Simulation summary

[r2SCAN] polar o-ZrO2 co-doped on the cation sublattice with Zn (6.25%) and Mo (6.25%), stress-free, one quasi-random Zr28Zn2Mo2O64 cell, single domain, axis 1 the long one and 3 along the polarization as counted from fluorite (remark: not checked against measurements): piezoelectric constant d33 = -4.1 pm/V, piezoelectric constant d31 = -21.3 pm/V, piezoelectric constant d32 = -5.3 pm/V, piezoelectric constant d15 = -10.4 pm/V, piezoelectric constant d24 = 8.9 pm/V, piezoelectric constant d33,f of a clamped film (along c) = -8.01 pm/V
[r²SCAN+rVV10] vacancy-compensated Li-doped wurtzite ZnO (Li on 4.17% of cation sites, vacancies on 2.08% of O sites), stress-free, one quasi-random Zn46Li2O47 cell, single domain (remark: this method missed its lab check): piezoelectric constant d33 = 13.5 pm/V, piezoelectric constant d31 = -6.7 pm/V, piezoelectric constant d15 = -14.9 pm/V, piezoelectric constant d33,f of a clamped film (along c) = 6.39 pm/V